Calculated properties

compound	case	theory	remark	result
interstitial H near the interface of SiO2 on 4H-SiC(11-20)	1.8 Å into the amorphous SiO2 from interface 1, bonded to 1 O at charge +1, bonded to 1 O at charge -1	hybrid DFT (HSE06)	one site in one model; its rebonding leaves an atom further out short of a bond; the defect moves or rebonds away from this site; its depth differs with its charge	spin-only total magnetic moment of the supercell, charge state +1 0.00 Bohr magnetons; shortest bond length of the H atom, to O, charge state +1 0.962 Å; IAO-based partial atomic charge on H at total charge +1 0.41 e
V_O–N complex near the a-HfO₂/a-InGa₃Zn₂O₈ interface	0.7 Å into the amorphous InGa3Zn2O8 from interface 1	hybrid DFT (HSE06)	one site in one model	spin-only total magnetic moment of the supercell, charge state +5 0.00 Bohr magnetons; shortest bond length of the N atom, to O, charge state +5 1.211 Å; IAO-based partial atomic charge on N at total charge +5 0.26 e
P_Se in freestanding 1L WSe₂ (2H phase, biaxial strain ε = +4%)	-	hybrid DFT (HSE06)	such sites, shapes and spins missed their lab check	net magnetic moment from spin at q = +1 0.0 Bohr magnetons; nearest-neighbor P–W distance in charge state +1 2.36 Å; Bader net charge on phosphorus in charge state +1 -0.57 e; net magnetic moment from spin at q = 0 1 Bohr magnetons; nearest-neighbor P–W distance in charge state 0 2.40 Å; Bader net charge on phosphorus in charge state 0 -0.59 e
interstitial O near the a-HfO₂/a-Al₂O₃ interface	1.5 Å into the amorphous Al2O3 from interface 1, bonded to 2 O at charge +2, bonded to 2 Al + 1 Hf at charge -2	hybrid DFT (HSE06)	one site in one model	spin-only total magnetic moment of the supercell, charge state +2 0.00 Bohr magnetons; shortest bond length of the O atom, to O, charge state +2 1.379 Å; IAO-based partial atomic charge on O at total charge +2 0.02 e
an N dangling bond (backed by three Ga) with added F near the interface of SiO2 on the polar faces of GaN	1.1 Å into the GaN from interface 2, the N face, (000-1), of GaN against SiO2	hybrid DFT (HSE06)	one site in one model	spin-only total magnetic moment of the supercell, charge state +2 0.00 Bohr magnetons; shortest bond length of the F atom, to N, charge state +2 1.457 Å; IAO-based partial atomic charge on F at total charge +2 -0.22 e
near-interface V_O in a Hf₀.₅Zr₀.₅O₂/SiO₂/Si(001) heterostructure	0.2 Å into the Si from interface 4, the lower (001) face of Si against SiO2, at a site bonded to 2 Si	hybrid DFT (HSE06)	one site in one model	spin-only total magnetic moment of the supercell, charge state -1 1 Bohr magnetons; shortest Si-Si distance across the vacancy in charge state -1 5.34 Å; peak single-atom spin from Hirshfeld population analysis, on Si, in the -1 charge state 0.53 Bohr magnetons
interstitial H near the interface of SiO₂ on the polar faces of Al₀.₂₅Ga₀.₇₅N	3.6 Å into the amorphous SiO2 from interface 2, the N face, (000-1), of Al0.25Ga0.75N against SiO2, bonded to 1 O at charge +1, bonded to 1 Ga at charge -1	hybrid DFT (HSE06)	one site in one model	spin-only total magnetic moment of the supercell, charge state +1 0.00 Bohr magnetons; shortest bond length of the H atom, to O, charge state +1 0.982 Å; IAO-based partial atomic charge on H at total charge +1 0.41 e
N substituting for O near the a-HfO₂/a-In₃GaZn₂O₈ interface	2.6 Å into the amorphous In3GaZn2O8 from interface 1, at a site bonded to 3 In + 1 Zn	hybrid DFT (HSE06)	one site in one model	spin-only total magnetic moment of the supercell, charge state +2 1 Bohr magnetons; shortest bond length of the N atom, to O, charge state +2 1.329 Å; IAO-based partial atomic charge on N at total charge +2 -0.45 e; peak single-atom spin from Hirshfeld population analysis, on N, in the +2 charge state 0.57 Bohr magnetons
H interstitial near the interface of a-SiO₂ and the (2̄01) face of β-phase Ga₂O₃	1.6 Å into the amorphous SiO2 from interface 2, bonded to 1 O at charge +1, bonded to 1 Ga at charge -1	hybrid DFT (HSE06)	one site in one model	spin-only total magnetic moment of the supercell, charge state -1 0.00 Bohr magnetons; shortest bond length of the H atom, to Ga, charge state -1 1.525 Å; IAO-based partial atomic charge on H at total charge -1 -0.12 e
interstitial H near the interface of HfO2 on GaN(0001)	1.3 Å into the amorphous HfO2 from interface 1, the Ga face, (0001), of GaN against HfO2, bonded to 1 O at charge +1, bonded to 2 Hf at charge -1	hybrid DFT (HSE06)	one site in one model; the H stays a proton, with its electrons on the stack's own atoms	spin-only total magnetic moment of the supercell, charge state 0 1 Bohr magnetons; shortest bond length of the H atom, to O, charge state 0 1.006 Å; IAO-based partial atomic charge on H at total charge 0 0.37 e; peak single-atom spin from Hirshfeld population analysis, on Hf, in the 0 charge state 0.35 Bohr magnetons
single Si atom on a pristine freestanding 1H-WSe₂ monolayer	where it lands	HSE06-D3(BJ) on r2SCAN+rVV10 geometries	-	total spin moment Ms 2 Bohr magnetons; calculated Γ-point energy gap Eg in a supercell with 81 sheet atoms 1.41 eV
O_i near the m-HfO₂(001)/a-SiO₂ interface	2.1 Å into the monoclinic HfO2 from interface 1, bonded to 1 O at charge +2, bonded to 1 Hf + 2 Si at charge -2	hybrid DFT (HSE06)	one site in one model	spin-only total magnetic moment of the supercell, charge state -1 1 Bohr magnetons; shortest bond length of the O atom, to Hf, charge state -1 2.118 Å; IAO-based partial atomic charge on O at total charge -1 -0.59 e; peak single-atom spin from Hirshfeld population analysis, on O, in the -1 charge state 0.50 Bohr magnetons
a-SiOₓ with x = 1.5 and one extra Ti atom	charge +1, mean over cells' lowest sites	DFT (r2SCAN)	the glass is a bond-switching model; charge or spin leaves the guest in some cells	total magnetization 2 Bohr magnetons
Ge dangling bond (backed by three O) with As in place of the Ge near the interface of GeO2 on Ge(001)	3.6 Å into the amorphous GeO2 from interface 2	hybrid DFT (HSE06)	one site in one model	spin-only total magnetic moment of the supercell, charge state 0 0.00 Bohr magnetons; shortest bond length of the As atom, to O, charge state 0 1.758 Å; IAO-based partial atomic charge on As at total charge 0 1.30 e
interstitial In near the a-Al₂O₃/a-InGaZn₄O₇ interface	0.7 Å into the amorphous InGaZn4O7 from interface 2, bonded to 5 O at charge +3, bonded to 5 O at charge +1	hybrid DFT (HSE06)	one site in one model; the defect moves or rebonds away from this site	spin-only total magnetic moment of the supercell, charge state +2 1 Bohr magnetons; shortest bond length of the In atom, to O, charge state +2 2.113 Å; IAO-based partial atomic charge on In at total charge +2 1.15 e; peak single-atom spin from Hirshfeld population analysis, on Zn, in the +2 charge state 0.27 Bohr magnetons
O vacancy with added H near the Al₂O₃/GaN(0001) interface	1.1 Å into the amorphous Al2O3 from interface 2, the N face, (000-1), of GaN against Al2O3	hybrid DFT (HSE06)	one site in one model; the passivant doesn't stay bonded at the defect; its depth differs with its charge	spin-only total magnetic moment of the supercell, charge state 0 1 Bohr magnetons; shortest bond length of the H atom, to N, charge state 0 1.037 Å; IAO-based partial atomic charge on H at total charge 0 0.27 e; peak single-atom spin from Hirshfeld population analysis, on Ga, in the 0 charge state 0.24 Bohr magnetons